oxygen-doped wurtzite AlN (6.25% of the anion sites) with 2.08% compensating cation vacancies, stress-free, Al47N45O3 cell | LDA | static relative permittivity ε_r normal to c at constant strain: 7.85 | low-frequency dielectric constant for E ∥ c, clamped cell: 9.63
adlayer of RuCp on Ru/Si-terminated CsCl-type RuSi(110), 1.7 nm² cell | r²SCAN+rVV10//rev-vdW-DF2 (remark: not checked against measurements; may be too high, as it was run without spin) | E_form per adsorbate (mean, 4.1 nm⁻², reference states Ru(s), CH4(g), H2(g)): 6.25 eV
methylated amorphous SiO2 with 2.8 Si-CH3/nm² and 1.4 OH/nm² (model of SiOCH), reaction O-H* + RuCp2 → O-Ru(C5H5)* + CpH (RuCp2 = bis(cyclopentadienyl)ruthenium) at a full inhibitor layer of butylphosphonic acid (bound by BuPO3H2 + OH* → PC4H10O3* + H2O; 0.7 per nm²), 1.45 nm² cell, gas at 10 Pa | transition-state theory on r²SCAN+rVV10 (remark: not checked against measurements; one patch of a glass that a learned potential made; the slab may have a lower form; with estimated vibrations) | log10(ν / s⁻¹) of the reaction out of the adsorbed state at 250 °C: 12.0 | base-10 logarithm of the unimolecular rate constant from the adsorbed state in s⁻¹ at 250 °C: -11.4
CHCHC(O)CHCCHC(a) → CCHCCHCO(a) + C2H2(a) on the nickel (111) surface | RPBE//rev-vdW-DF2 | transition-state energy relative to the adsorbed reactant: 0.61 eV
bare C54-TiSi2(001), N atom (in C8H24N4Ta; bonded to 2 C and Ta; N-C 1.44 to 1.46 Å, N-Ta 2.04 Å) of reacted Ta(NMe2)5 (split into C8H24N4Ta (on Si and Ti) and C2H6N (on Ti)), coverage 0.64 per nm² | r²SCAN ΔSCF on r²SCAN+rVV10 geometries (remark: not checked against measurements; the thin slab distorts; the surface is metastable, as it has a lower form; other products may be lower) | N 1s BE shift (adsorbate-free surface WF added, ref. avg. of inequivalent N atoms bonded to 2 C and Ta in PDMAT gas): -0.73 eV | initial-state part of the N 1s shift (relative to N bonded to 2 C and Ta in gaseous Ta(NMe2)5, the mean over its unlike such atoms, after adding the adsorbate-free surface's work function): 1.24 eV | final-state (screening) part of the N 1s shift (relative to N bonded to 2 C and Ta in gaseous Ta(NMe2)5, the mean over its unlike such atoms, after adding the adsorbate-free surface's work function): -1.97 eV
Ag (Fm-3m), Mn substituting for Ag at the (111) coherent twin boundary | RPBE on r²SCAN geometries (remark: not checked against measurements) | ΔE_seg (site adjacent to the fault plane, nearest position, negative = segregation favored): 0.002 eV
amorphous In-Ga-Zn-O (In:Ga:Zn = 1:4:1), Ga atom (bonded to 5 O; to 4 O without the defect; 3.48 Å from the defect) at interstitial H (charge -1; as H on metal; nearest metals Ga at 1.6 Å, Ga at 2.2 Å, Ga at 3.2 Å, Ga at 3.3 Å and In at 3.4 Å) | HSE06 on r²SCAN geometries (remark: such values missed their lab check; a learned potential made the glass; usually not the lowest form at this charge; includes a lasting rearrangement of the glass) | ⁷¹Ga quadrupole coupling constant (C_Q): -29.5 MHz
CHCCCHCHC(a) → CCHCHC(a) + CHC(a) on oxygen-precovered iridium (211) at 5.5 O nm⁻², 1.09 nm² cell | r²SCAN+rVV10//rev-vdW-DF2 (remark: the same calculation in rev-vdW-DF2 missed its lab check on clean surfaces' barriers; the barrier may be far too high, as the top wasn't joined to the reactant; no saddle, as the path falls straight to the products) | maximum energy along the proposed reaction path, relative to the adsorbed reactant: 1.23 eV | height of the proposed path's energy maximum above the individually adsorbed products: 2.07 eV
bare Ru(0001), HfI4 adsorbed on a full inhibitor layer of 3-hexyne (bound by hexyne → C6H9* + ½ H2; 3.2 per nm²), 1.57 nm² cell | r²SCAN+rVV10 | closest Hf···H contact, Hf of the molecule to H of an inhibitor: 3.06 Å | precursor Hf height relative to the top of the undisturbed layer (highest heavy atom): 3.0 Å | net Bader charge of the adsorbed molecule: 0.02 e
CH3NH2(ads) → CH3NH(ads) + H(ads) on NiSi(111) with mixed Ni/Si termination | RPBE//rev-vdW-DF2 (remark: not checked against measurements) | surface reaction energy ΔE, each adsorbate in its own cell: -0.40 eV
epsilon1-Cu3Ge, averaged over orientations, single crystal with fully diffuse surfaces, with the a axis shorter than b | RPBE + a Boltzmann size-effect model (remark: not checked against measurements; its bulk resistivity comes from a calculation that missed its lab check) | resistivity at 295 K for a film thickness of 5 nm: 19.3 micro-ohm cm | resistivity at 295 K for a film thickness of 10 nm: 14.6 micro-ohm cm | resistivity at 295 K for a film thickness of 20 nm: 12.0 micro-ohm cm | resistivity at 295 K for a film thickness of 50 nm: 10.5 micro-ohm cm
cristobalite-like GeSe2 (I-42d), Zr on Ge's site | r²SCAN+rVV10 with HSE06 band edges (remark: a further charge may be stable) | most positive stable charge state: 0.00 e | lowest stable net charge: -2 e
TaN (P-6m2), free-standing 0.72 nm thick (0001) film, 5 atomic layers, both faces Ta-terminated, with 6.7 Cl atoms/nm² adsorbed in an ordered layer on the top face, 300 K, current along [1-100] | PBEsol on rescaled r²SCAN geometries (remark: not checked against measurements; a slightly lower magnetic state may exist; the adsorbed atoms are so close that they probably repel and overlap; for the clean film: functionals differ widely on its moments) | G_bal/G_bal,clean along the same crystal direction: 0.557
hydroxylated monoclinic HfO2(001) surface (7.6 bridging OH/nm²), C atom (in C2H3O2; bonded to 2 O and C) of reacted acetic acid (split into C2H3O2 (on Hf) and H (on O)), coverage 0.95 per nm² | r²SCAN on r²SCAN+rVV10 geometries (remark: other products may be lower; less sure, as electrons probably drifted into a level that the hole pulls down) | Q_Bader of C (final state, incl. core-hole charge): 0.46 e | Bader electrons gained by the adsorbate upon core-hole creation (overestimates the charge transfer): 0.20
ZB InP, N substituting for P adjacent to a vacant In site, in its lowest form at each charge | DD-r²SCAN | relaxation volume ΔV_rel of the -2 charge state, Fermi energy at the valence band edge: -28.6 Å³ | charge-state -2 relaxation volume, Fermi level pinned to the conduction band edge: -56.6 Å³ | (dE_f/dε_∥)_min over orientations, (001) biaxial strain, tension positive, q = -2, E_F = E_VBM: 99 meV/% | upper bound over defect orientations of the formation energy change per unit tensile biaxial strain in the (001) plane, charge -2, Fermi level at VBM: 123 meV/% | strain sensitivity of the defect formation energy under [110] uniaxial tensile stress, signed minimum over orientations (q = -2, Fermi level at VBM): 29 meV/% | maximum strain derivative of the defect formation energy over orientations, uniaxial tension along [110], charge state -2, Fermi level at the VBM: 93 meV/%
Rh_2 supported on CH3-passivated Si(111), every top-layer Si atom capped by a single CH3, lowest form found, unreacted with the surface | r²SCAN+rVV10 (remark: this method missed its lab check; may include a change of the surface itself; an atom lies within the surface; includes the cost of raising sunken adatoms to the surface; rests on an intact structure that is metastable against reacting with the surface) | energy gain per atom on clustering of isolated adatoms (positive if clustering is favourable): -2.53 eV | detachment energy of one atom to an isolated adatom: -5.06 eV
amorphous Al2O3 with 7.2 OH/nm², H2 adsorbed on a full inhibitor layer of aniline (bound by aniline + OH* → C6H6N* + H2O; 4.5 per nm²), 1.11 nm² cell | r²SCAN+rVV10 (remark: one patch of a glass that a learned potential made; the slab has a lower form) | change in surface dipole moment per simulation cell upon adsorption (positive when its positive end faces outward): 0.00 e Å | vibrational zero-point term in the adsorption energy: 0.09 eV | harmonic-limit adsorption entropy at 250 °C, 1 bar: -94 J/(mol K)
one Ag atom on an ideal, vacancy-free InSe ML membrane (freestanding), where it lands, in a periodic sheet of 64 atoms | r²SCAN+rVV10 (remark: the spin state depends on the k-mesh) | E_HOMO vs. vacuum level on the side with the atom: -4.32 eV | bottom empty electronic level, measured from the vacuum level on the side where the atom sits: -4.15 eV
Rh (Fm-3m), [011]-oriented step edge on the (100) face, unreconstructed, one layer high, from the vicinal (3 -1 1) surface with terraces 4.0 Å wide | r²SCAN+rVV10 on rescaled PBEsol geometries (remark: such dipoles came out smaller than the few measured ones) | step dipole per period along the edge (positive values lower the work function): 0.105 D
amorphous Nb2O5 network, one H2 molecule, at one cell's bottleneck, in a ring of 6 Nb and 6 O atoms, centred 2.03 Å from the nearest atom of the undisturbed glass, closest contact H to O 2.04 Å | PBE0-D3(BJ) on r²SCAN+rVV10 geometries (remark: not checked against measurements; a learned potential made the glass) | activation energy of permeability (peak of the lowest-barrier path across the glass, gas-phase reference): 0.75 eV | activation energy for diffusion, from the most stable site to the top of the easiest path through the glass: 0.83 eV
Hf0.5Zr0.5O2 (Pca2₁) doped with Si at 6.25% of the cation sublattice, (001) film at -2% biaxial strain, one quasi-random Hf15Zr15Si2O64 cell, uniform polarization reversal through the tetragonal structure | LDA (remark: the same calculation in r2SCAN+rVV10 missed its lab check; real films switch at far lower fields) | homogeneous-switching coercive field from the path's steepest slope, forward: 15.0 MV/cm | intrinsic E_c from the steepest slope of the path (backward): 11.8 MV/cm
Si0.5Ge0.5(100) (2×1) reconstruction with one Cl on each atom of the dimers, etch step (*Ge)(*GeCl)(*Si)SiCl + Cl2(g) → (*Ge)(*Si)SiCl2 + *GeCl2 (Cl2 breaking the Si-Ge dimer bond), 1.22 nm² cell | HSE06-D3(BJ)//r²SCAN+rVV10 (remark: not checked against measurements; one random arrangement of the alloy) | energy of adsorption before the reaction step (negative if bound): -0.21 eV | reaction energy with the separated reactants as the zero of energy: -1.64 eV | minimum ΔE_rxn over the sites sampled (separated reactants → product): -1.73 eV
adsorbed CH3CH2C on the Al-terminated γ-TiAl(110) surface | RPBE//rev-vdW-DF2 (remark: the same calculation in rev-vdW-DF2 missed its lab check) | formation energy w.r.t. CH4(g) + H2(g): 3.02 eV
amorphous SiOCN network in which 11% of the atoms are hydrogen (simulation cell Si40O40N18C10H14), one CO molecule, at one cell's lowest site, centred 3.15 Å from the nearest atom of the undisturbed glass, closest contact O to H 2.95 Å | rev-vdW-DF2 on r²SCAN+rVV10 geometries (remark: not checked against measurements; the glass is a bond-switching model; for the intact gas, which may also react with the glass) | binding energy of the dissolved species in the host (free gas as zero, negative if bound): -0.38 eV
amorphous form of InGaZnO4, Zn atom (bonded to 5 O at 1.97 to 2.17 Å), defect-free, quenched sample 8 | HSE06 on r²SCAN geometries (remark: such values missed their lab check; a learned potential made the glass) | ⁶⁷Zn quadrupole coupling C_Q (eQV_zz/h): -15.2 MHz
monoclinic HfO2 (P21/c) alloyed with Ce at 9.38% of the metal sites, stress-free, one quasi-random Hf29Ce3O64 cell | HSE06 (remark: not checked against measurements) | direction-averaged optical permittivity: 4.36
gaseous SiHF2Cl, name: chlorodifluorosilane | PBE0-D3(BJ)//ωB97X-D3(BJ) (remark: not checked against measurements; the ion is at best metastable) | first VDE of the corresponding monoanion: 2.46 eV
fragmentation of a free HBr molecule into atomic bromine and the H⁻ anion upon electron capture | PBE0-D3(BJ)//ωB97X-D3(BJ) (remark: not checked against measurements) | thermochemical threshold at 0 K: 3.03 eV
Mo(110), with half a layer of O in threefold hollows (2×1), after adsorbing 14.3 F per nm², 1.12 nm² cell | r²SCAN+rVV10 (remark: a rebuilt layer, which a real surface needn't reach) | avg. Bader partial charge prior to modification, surface Mo binding 2 added F: 0.37 e | mean Bader charge of surface Mo bonded to 2 added F, after modification: 0.99 e | mean length of the intact back bonds to Mo, O before the modification (surface Mo bonded to 2 F of the added atoms): 2.657 Å | mean length of the intact back bonds to Mo, O after the modification (surface Mo bonded to 2 F of the added atoms): 2.694 Å
scission of CH3NCHC(CH2)O* into CH3NCC(CH2)O* and H* on the (100) face of the δ phase of Ni2Si terminated by Ni (axes b < a < c) | harmonic transition-state theory on r²SCAN+rVV10//rev-vdW-DF2 (remark: the same calculation in rev-vdW-DF2 missed its lab check on barriers) | 200 °C forward rate constant, log10(k/s⁻¹): 4.6 | 300 °C forward rate constant, log10(k/s⁻¹): 6.2 | 400 °C forward rate constant, log10(k/s⁻¹): 7.3 | log10 of the site-normalized backward rate constant in s⁻¹ at unit coverages, 300 °C: 10.5
CaAuAl (Pnma), r2SCAN structure, axes b < a < c | LAK | ballistic conductance per unit area across the (111) plane: 0.388 ×10¹⁵ S/m²
bare RuAl(110), Ru atom (bonded to 10 C) of intact adsorbed RuCp2, coverage 1.00 per nm² | RPBE ΔSCF on r²SCAN+rVV10 geometries (remark: not checked against measurements; at best metastable, as a reacted form is lower; a charge-transfer final state, so the main line may lie higher; less sure for a transition metal in a compound) | core-level Ru 3d5/2 binding-energy shift (relative to Ru bonded to 10 C in gaseous RuCp2, after adding the adsorbate-free surface's work function): -0.67 eV